formula	symmetry	functional	density of states at the Fermi level [per eV per atom]
Sr3Cu3Ga	No. 12	r2SCAN	0.56